Ag3Cd2(051) slab [No. 43] by r²SCAN => surface energy 0.90 J/m²
CuSn2Sb3(11-1) slab [No. 9] by r²SCAN+rVV10 => surface energy 0.62 J/m²
SrPdAu4(30-31) slab [No. 187] by r²SCAN => surface energy 0.99 J/m²
RbIO2F2 (rubidium difluoroiodate) [No. 29], (110) slab by r²SCAN+rVV10 => surface energy 0.35 J/m²
Al2GeTe(101) slab [No. 122] by r²SCAN (remark: may be polar) => surface energy 0.78 J/m²
Ba2YGaTe5(010) slab [No. 36] by r²SCAN+rVV10 => surface energy 0.46 J/m²
PbGeS2(111) slab [No. 26] by r²SCAN+rVV10 => surface energy 0.48 J/m²
Sr6YGa(BO3)6(10-10) slab [No. 148] by r²SCAN => surface energy 1.10 J/m²
LiCd2InTe4(001) slab [No. 121] by r²SCAN+rVV10 => surface energy 0.46 J/m²
YScSe2 [R3m], (01-12) surface by r²SCAN+rVV10 => surface energy 0.95 J/m²
KZn4Sb3O12(10-11) slab [No. 146] by r²SCAN => surface energy 1.12 J/m²
Li2Ga7 [Cm], (31-1) surface by r²SCAN (remark: may be polar) => surface energy 0.85 J/m²
CuS2Br6(1-20) slab [No. 2] by r²SCAN+rVV10 => surface energy 0.19 J/m²
Tb4O4S3 [Amm2], (101) surface by r²SCAN => surface energy 1.02 J/m²
YAu(010) slab [No. 63] by r²SCAN => surface energy 1.05 J/m²
Ge3Si13(1-10) slab [No. 1] by r²SCAN (remark: may be polar) => surface energy 1.57 J/m²